DFT results

- rhombohedral bismuth(III) telluride (R-3m, #166), rhenium substitutional on bismuth (ReBi), optimal growth conditions for doping, Re at 0 eV and Bi at -0.3 eV on a chemical-potential scale where the pure elements are 0: r2SCAN+rVV10 with HSE06 band edges (remark: not checked against measurements) charge-state +1 formation energy (E_F at the VB maximum) 1.52 eV, charge-state 0 formation energy (E_F at the VB maximum) 2.22 eV, charge-state -1 formation energy (E_F at the VB maximum) 3.13 eV, charge-state -2 formation energy (E_F at the VB maximum) 4.17 eV, formation energy with the Fermi level at midgap 1.94 eV
- bixbyite lanthana, interstitial nitrogen (N_i), best-case growth conditions for incorporation, μ_N = -1.03 eV with the elemental standard state as zero: r2SCAN with HSE06 band edges (remark: a lower state may be missing; not checked against measurements) charge-state -3 formation energy (E_F at the VB maximum) 12.93 eV, formation energy with the Fermi level at midgap 4.25 eV
- cubic ordered AlSb0.125As0.875 (F-43m, #216), interstitial tungsten (W_i), chemically ordered alloy, growth conditions giving the lowest formation energy, Δμ(W) = 0 eV with respect to elemental W: r2SCAN with HSE06 band edges (remark: a lower state may be missing; an unsure finite-size correction; not checked against measurements) charge-state +3 formation energy (E_F at the VB maximum) 2.90 eV
- MgZnO2 (Pmc21), interstitial Ru, an ordered alloy, in the growth that favours it most, with chemical potentials relative to the elements of 0 eV for Ru: r2SCAN with HSE06 band edges (remark: a lower state may be missing; an unsure finite-size correction; not checked against measurements) charge-state +4 formation energy (E_F at the VB maximum) -1.36 eV, charge-state +3 formation energy (E_F at the VB maximum) -0.90 eV, charge-state +2 formation energy (E_F at the VB maximum) 0.28 eV, formation energy with the Fermi level at midgap 4.14 eV